Computed values

harmonic transition-state theory on rev-vdW-DF2 predicts that the Ta(CH3)Cl4* + H* -> TaCl4* + CH4* step on the Al-terminated Al3Ta(110) slab (remark: this method missed its lab check on barriers; a lower minimum lies just before the saddle) has a log10 k_fwd (s⁻¹ per site, unit coverages) at 200 °C of 7.4, a log10 k_fwd (s⁻¹ per site, unit coverages) at 300 °C of 8.3 and a log10 k_fwd (s⁻¹ per site, unit coverages) at 400 °C of 8.9. harmonic transition-state theory on RPBE//rev-vdW-DF2 gives the reaction Rh(acac)(cod)* → Rh(CH3C(O)CHC(CH2)O)(cod)* + H* on Rh(111) precovered with 10.2 Si per nm² (1.57 nm² cell, acac: acetylacetonate, cod: 1,5-cyclooctadiene) (remark: a bond is so stretched that an adsorbate may be little more than its pieces; an adsorbed state may be short-lived; the barrier may be far too high, as the path may not begin at the reactant's lowest pose; only an estimate, as no saddle converged; may be too fast, as any rise to the separated fragments isn't counted) a log₁₀ of the forward rate constant kf (s⁻¹) at 200 °C of -1.6, a log₁₀ of the forward rate constant kf (s⁻¹) at 300 °C of 0.8 and a log₁₀ of the forward rate constant kf (s⁻¹) at 400 °C of 2.4. harmonic transition-state theory on r2SCAN+rVV10//rev-vdW-DF2 gives the reaction of adsorbed cyclo[CH(O)CHCHCHCHCH] with adsorbed O to adsorbed cyclo[CCHCHCH(O)CHCH] and OH on Mo(110) (remark: the same calculation in rev-vdW-DF2 missed its lab check on barriers) a log10 k_fwd (s⁻¹ per site, unit coverages) at 200 °C of -5.3, a log10 k_fwd (s⁻¹ per site, unit coverages) at 300 °C of -2.1, a log10 k_fwd (s⁻¹ per site, unit coverages) at 400 °C of 0.1 and a log10 of the backward rate constant in site⁻¹ s⁻¹ at 300 °C and unit coverages of 8.0. harmonic transition-state theory on RPBE//rev-vdW-DF2 gives the reaction CH2CHCH2O* → CH2CHCHO* + H* on Ru(0001) a log₁₀ of the forward rate constant kf (s⁻¹) at 200 °C of 9.4, a log₁₀ of the forward rate constant kf (s⁻¹) at 300 °C of 10.1, a log₁₀ of the forward rate constant kf (s⁻¹) at 400 °C of 10.6 and a log10 of the backward rate constant in site⁻¹ s⁻¹ at 300 °C and unit coverages of 5.0. harmonic transition-state theory on rev-vdW-DF2 predicts that the reaction CH3NCH2* → CH2NCH2* + H* on Mo/Si-terminated tetragonal MoSi2(110) (remark: this method missed its lab check on barriers) has a log₁₀ of the forward rate constant kf (s⁻¹) at 200 °C of 4.7, a log₁₀ of the forward rate constant kf (s⁻¹) at 300 °C of 6.2, a log₁₀ of the forward rate constant kf (s⁻¹) at 400 °C of 7.2, a log10 of the backward rate constant in site⁻¹ s⁻¹ at 300 °C and unit coverages of 8.7 and a log10 of the reactive sticking probability at 300 °C of 0.0. harmonic transition-state theory on optB88-vdW//rev-vdW-DF2 predicts that the reaction CCCCC* → CCC* + C2* on Al/Ir-terminated IrAl(110) (remark: the same calculation in rev-vdW-DF2 missed its lab check on barriers) has a log₁₀ of the forward rate constant kf (s⁻¹) at 200 °C of -0.8, a log₁₀ of the forward rate constant kf (s⁻¹) at 300 °C of 1.5, a log₁₀ of the forward rate constant kf (s⁻¹) at 400 °C of 3.1 and a log10 of the backward rate constant in site⁻¹ s⁻¹ at 300 °C and unit coverages of 1.3. harmonic transition-state theory on optB88-vdW//rev-vdW-DF2 gives dissociation of adsorbed SiClF2 into SiClF* and F* on Si-terminated t-WSi2(112) (tetragonal) (remark: the same calculation in rev-vdW-DF2 missed its lab check on barriers; the surface itself rearranges) a log₁₀ of the forward rate constant kf (s⁻¹) at 200 °C of 7.8, a log₁₀ of the forward rate constant kf (s⁻¹) at 300 °C of 8.6, a log₁₀ of the forward rate constant kf (s⁻¹) at 400 °C of 9.1 and a log10 of the backward rate constant in site⁻¹ s⁻¹ at 300 °C and unit coverages of 7.8. harmonic transition-state theory on r2SCAN+rVV10//rev-vdW-DF2 gives the reaction Ir(cod)(Cp)* → Ir(Cp)* + cod* on Ir(111) (cod: 1,5-cyclooctadiene) (remark: the same calculation in rev-vdW-DF2 missed its lab check on barriers; DFT didn't follow the whole path) a log₁₀ of the forward rate constant kf (s⁻¹) at 200 °C of -4.0, a log₁₀ of the forward rate constant kf (s⁻¹) at 300 °C of -0.9, a log₁₀ of the forward rate constant kf (s⁻¹) at 400 °C of 1.3, a log10 of the backward rate constant in site⁻¹ s⁻¹ at 300 °C and unit coverages of -22.3 and a log10 of the reactive sticking probability at 300 °C of -5.1.